Calculated properties

bixbyite In2O3 [#206], oxygen–hydrogen complex (O_i–H_i), M_tot = 0 μ_B at q = +1, M_tot = 1 μ_B at q = 0, metastable state at q = +1; DFT-HSE06 (remark: a lower electronic state was found; one charge is never the lowest (negative U); such values missed their lab check); relaxation energy (charge +1, from the geometry of charge 0): 2.53 eV
alpha-Al2O3 [R-3c], interstitial Pt, net spin 0 μB at charge +2 and 1 μB at charge +1; DD-r2SCAN (remark: such values missed their lab check); relaxation energy (charge +2, from the geometry of charge +1): 2.03 eV; Huang Rhys factor (charge +2, from the geometry of charge +1): 87; effective phonon energy (charge +2, along the +2/+1 configuration coordinate): 20 meV; relaxation energy (charge +1, from the geometry of charge +2): 2.10 eV; Huang Rhys factor (charge +1, from the geometry of charge +2): 81; effective phonon energy (charge +1, along the +2/+1 configuration coordinate): 22 meV
alpha-quartz SiO2, phosphorus–phosphorus complex (PSi–PSi), total magnetization (μB): 0 for q = +2, 1 for q = +1; HISS (remark: one charge is never the lowest (negative U); the pair isn't bound at some charges; such values missed their lab check); relaxation energy (charge +2, from the geometry of charge +1): 4.10 eV
MgO [Fm-3m], C on O's site, net spin 3 μB at charge +1 and 2 μB at charge 0; DD-r2SCAN (remark: such values missed their lab check); relaxation energy (charge +1, from the geometry of charge 0): 1.27 eV; Huang Rhys factor (charge +1, from the geometry of charge 0): 19; effective phonon energy (charge +1, along the +1/0 configuration coordinate): 58 meV; relaxation energy (charge 0, from the geometry of charge +1): 1.31 eV; Huang Rhys factor (charge 0, from the geometry of charge +1): 19; effective phonon energy (charge 0, along the +1/0 configuration coordinate): 61 meV
4H-SiC, vacancy–phosphorus complex (VSi–PSi), Si h site and Si k site, spin polarization 3 μB at q=0, 2 μB at q=-1, metastable atomic arrangement at q=0; DD-r2SCAN (remark: such values missed their lab check); relaxation energy (charge 0, from the geometry of charge -1): 0.33 eV; Huang Rhys factor (charge 0, from the geometry of charge -1): 4.9; effective phonon energy (charge 0, along the 0/-1 configuration coordinate): 58 meV; relaxation energy (charge -1, from the geometry of charge 0): 0.29 eV; Huang Rhys factor (charge -1, from the geometry of charge 0): 4.3; effective phonon energy (charge -1, along the 0/-1 configuration coordinate): 57 meV
wurtzite GaN [P63mc], As on N's site next to F on N's site, net spin 1 μB at charge +1 and 0 μB at charge 0; DD-r2SCAN (remark: one charge is never the lowest (negative U); such values missed their lab check); relaxation energy (charge +1, from the geometry of charge 0): 1.00 eV; Huang Rhys factor (charge +1, from the geometry of charge 0): 36; effective phonon energy (charge +1, along the +1/0 configuration coordinate): 25 meV; relaxation energy (charge 0, from the geometry of charge +1): 1.09 eV; Huang Rhys factor (charge 0, from the geometry of charge +1): 31; effective phonon energy (charge 0, along the +1/0 configuration coordinate): 32 meV
diamond cubic Si [Fd-3m], Ge on Si's site next to interstitial C, net spin 0 μB at charge 0 and 1 μB at charge -1; DD-r2SCAN (remark: such values missed their lab check); relaxation energy (charge 0, from the geometry of charge -1): 0.18 eV; Huang Rhys factor (charge 0, from the geometry of charge -1): 8.3; effective phonon energy (charge 0, along the 0/-1 configuration coordinate): 22 meV; relaxation energy (charge -1, from the geometry of charge 0): 0.07 eV; Huang Rhys factor (charge -1, from the geometry of charge 0): 3.4; effective phonon energy (charge -1, along the 0/-1 configuration coordinate): 20 meV
BN [F-43m], Si on B's site, net spin 0 μB at charge +1 and 1 μB at charge 0; DFT-HSE06 (remark: one charge is never the lowest (negative U); depends on the cell's size; such values missed their lab check); relaxation energy (charge +1, from the geometry of charge 0): 0.26 eV; Huang Rhys factor (charge +1, from the geometry of charge 0): 2.1; effective phonon energy (charge +1, along the +1/0 configuration coordinate): 95 meV; relaxation energy (charge 0, from the geometry of charge +1): 0.21 eV; Huang Rhys factor (charge 0, from the geometry of charge +1): 1.8; effective phonon energy (charge 0, along the +1/0 configuration coordinate): 67 meV
AlN (aluminum nitride), antimony atom occupying a nitrogen lattice site (SbN), M_tot = 1 μ_B at q = +5, M_tot = 0 μ_B at q = +4, metastable state at q = +4; DFT-r2SCAN (remark: one charge is never the lowest (negative U); the spin is unsure; an unsure charge correction; such values missed their lab check); relaxation energy (charge +5, from the geometry of charge +4): 1.16 eV; relaxation energy (charge +4, from the geometry of charge +5): 1.14 eV
Ge, sulfur–aluminum complex (SGe–AlGe), total magnetization (μB): 0 for q = +1, 1 for q = 0; HISS (remark: such values missed their lab check); relaxation energy (charge +1, from the geometry of charge 0): 0.05 eV; Huang Rhys factor (charge +1, from the geometry of charge 0): 3.5; effective phonon energy (charge +1, along the +1/0 configuration coordinate): 15 meV; relaxation energy (charge 0, from the geometry of charge +1): 0.05 eV; Huang Rhys factor (charge 0, from the geometry of charge +1): 3.2; effective phonon energy (charge 0, along the +1/0 configuration coordinate): 15 meV
rhombohedral LaAlO3 [#167], nitrogen atom occupying an oxygen lattice site (NO), M_tot = 0 μ_B at q = +3, M_tot = 1 μ_B at q = +2, metastable state at q = +3; HISS (remark: a lower electronic state was found; one charge is never the lowest (negative U); such values missed their lab check); relaxation energy (charge +3, from the geometry of charge +2): 1.88 eV
zinc blende BAs, hydrogen at an interstitial site (H_i), total magnetization (μB): 0 for q = +1, 1 for q = 0; DFT-r2SCAN (remark: such values missed their lab check); relaxation energy (charge +1, from the geometry of charge 0): 0.16 eV; Huang Rhys factor (charge +1, from the geometry of charge 0): 5.7; effective phonon energy (charge +1, along the +1/0 configuration coordinate): 29 meV; relaxation energy (charge 0, from the geometry of charge +1): 0.21 eV; Huang Rhys factor (charge 0, from the geometry of charge +1): 6.7; effective phonon energy (charge 0, along the +1/0 configuration coordinate): 31 meV
rutile GeO2 [#136], mercury atom occupying a germanium lattice site (HgGe), total magnetization (μB): 1 for q = +1, 2 for q = 0; DD-r2SCAN (remark: such values missed their lab check); relaxation energy (charge +1, from the geometry of charge 0): 0.88 eV; Huang Rhys factor (charge +1, from the geometry of charge 0): 13; effective phonon energy (charge +1, along the +1/0 configuration coordinate): 60 meV; relaxation energy (charge 0, from the geometry of charge +1): 1.02 eV; Huang Rhys factor (charge 0, from the geometry of charge +1): 15; effective phonon energy (charge 0, along the +1/0 configuration coordinate): 62 meV
cuprite Cu2O, zinc atom occupying a copper lattice site (ZnCu), total magnetization (μB): 0 for q = +1, 1 for q = 0; DFT-HSE06 (remark: such values missed their lab check); relaxation energy (charge +1, from the geometry of charge 0): 0.34 eV; Huang Rhys factor (charge +1, from the geometry of charge 0): 41; effective phonon energy (charge +1, along the +1/0 configuration coordinate): 7 meV; relaxation energy (charge 0, from the geometry of charge +1): 0.30 eV; Huang Rhys factor (charge 0, from the geometry of charge +1): 20; effective phonon energy (charge 0, along the +1/0 configuration coordinate): 13 meV
2H-WSe2, missing tungsten atom (VW), M_tot = 2 μ_B at q = 0, M_tot = 3 μ_B at q = -1, metastable state at q = 0; DFT-r2SCAN (remark: the spin is unsure; such values missed their lab check); relaxation energy (charge 0, from the geometry of charge -1): 0.07 eV; Huang Rhys factor (charge 0, from the geometry of charge -1): 7.9; effective phonon energy (charge 0, along the 0/-1 configuration coordinate): 9 meV; relaxation energy (charge -1, from the geometry of charge 0): 0.06 eV; Huang Rhys factor (charge -1, from the geometry of charge 0): 7.0; effective phonon energy (charge -1, along the 0/-1 configuration coordinate): 9 meV
monoclinic HfO2, tin–carbon complex (SnHf–CO), O site type: 3 × Hf at mean 2.08 Å, spin polarization 1 μB at q = +1 and 2 μB at q = 0; DFT-r2SCAN (remark: one charge is never the lowest (negative U); the spin is unsure; from an extrapolated curve; such values missed their lab check); relaxation energy (charge 0, from the geometry of charge +1): 3.93 eV
zinc blende SiGe, vacancy–boron complex (VGe–BGe), ordered alloy, total magnetic moment 0 μB for q = -1 and 1 μB for q = -2, metastable configuration for q = -1; DFT-HSE06 (remark: the same atoms are lower as another defect; the spin is unsure; the pair isn't bound at some charges; such values missed their lab check); relaxation energy (charge -1, from the geometry of charge -2): 0.19 eV; Huang Rhys factor (charge -1, from the geometry of charge -2): 8.2; effective phonon energy (charge -1, along the -1/-2 configuration coordinate): 23 meV; relaxation energy (charge -2, from the geometry of charge -1): 0.16 eV; Huang Rhys factor (charge -2, from the geometry of charge -1): 7.0; effective phonon energy (charge -2, along the -1/-2 configuration coordinate): 23 meV
GaP (gallium phosphide), missing phosphorus atom (VP), total magnetization (μB): 0 for q = -1, 1 for q = -2; DD-r2SCAN (remark: one charge is never the lowest (negative U); such values missed their lab check); relaxation energy (charge -1, from the geometry of charge -2): 0.34 eV; Huang Rhys factor (charge -1, from the geometry of charge -2): 22; effective phonon energy (charge -1, along the -1/-2 configuration coordinate): 15 meV; relaxation energy (charge -2, from the geometry of charge -1): 0.24 eV; Huang Rhys factor (charge -2, from the geometry of charge -1): 17; effective phonon energy (charge -2, along the -1/-2 configuration coordinate): 13 meV
monoclinic InGaZnO4 (indium gallium zinc oxide) [#10], oxygen–tungsten complex (O_i–W_In), with an ordered cation distribution, In sublattice site surrounded by 6 O at 2.19 Å on average, net spin moment 0 μB when the charge is +3 and 1 μB when it is +2, in a metastable geometry when it is +3; HISS (remark: a lower electronic state was found; one charge is never the lowest (negative U); such values missed their lab check); relaxation energy (charge +3, from the geometry of charge +2): 3.77 eV; Huang Rhys factor (charge +3, from the geometry of charge +2): 73; effective phonon energy (charge +3, along the +3/+2 configuration coordinate): 51 meV; relaxation energy (charge +2, from the geometry of charge +3): 1.18 eV; Huang Rhys factor (charge +2, from the geometry of charge +3): 28; effective phonon energy (charge +2, along the +3/+2 configuration coordinate): 38 meV
hexagonal La2O3 [P-3m1], Bi on La's site, net spin 0 μB at charge 0 and 1 μB at charge -1, in a metastable form at charge 0; DD-r2SCAN (remark: one charge is never the lowest (negative U); from an extrapolated curve; such values missed their lab check); relaxation energy (charge -1, from the geometry of charge 0): 1.65 eV; Huang Rhys factor (charge -1, from the geometry of charge 0): 66
β-Si3N4 [P63/m], P on Si's site next to a vacancy of N, on the N site with 3 Si neighbours at a mean 1.74 Å, net spin 1 μB at charge -1 and 0 μB at charge -2; DFT-HSE06 (remark: one charge is never the lowest (negative U); such values missed their lab check); relaxation energy (charge -1, from the geometry of charge -2): 1.43 eV; Huang Rhys factor (charge -1, from the geometry of charge -2): 24; effective phonon energy (charge -1, along the -1/-2 configuration coordinate): 54 meV; relaxation energy (charge -2, from the geometry of charge -1): 1.29 eV; Huang Rhys factor (charge -2, from the geometry of charge -1): 26; effective phonon energy (charge -2, along the -1/-2 configuration coordinate): 44 meV
HfZrO4 (hafnium zirconium oxide) [#7], antimony atom occupying a hafnium lattice site (SbHf), M_tot = 1 μ_B at q = -2, M_tot = 0 μ_B at q = -3, metastable state at q = -3; HISS (remark: one charge is never the lowest (negative U); the same atoms are lower as another defect; from an extrapolated curve; such values missed their lab check); relaxation energy (charge -3, from the geometry of charge -2): 1.64 eV; Huang Rhys factor (charge -3, from the geometry of charge -2): 65
rutile TiO2 [P42/mnm], vacancy of O, net spin 1 μB at charge +1 and 2 μB at charge 0; HISS (remark: depends on the cell's size; from an extrapolated curve; such values missed their lab check); relaxation energy (charge 0, from the geometry of charge +1): 1.07 eV; Huang Rhys factor (charge 0, from the geometry of charge +1): 16
antimonselite (Sb2Se3), tantalum atom occupying an antimony lattice site (TaSb), Wyckoff 4c, CN = 5 (Se), d_avg = 2.84 Å; DD-RSH-CAM (remark: unreliable, as a larger cell changes the relaxation energy greatly); relaxation energy (hole capture at charge +1): 0.09 eV; mean phonon energy (hole capture at charge +1): 19 meV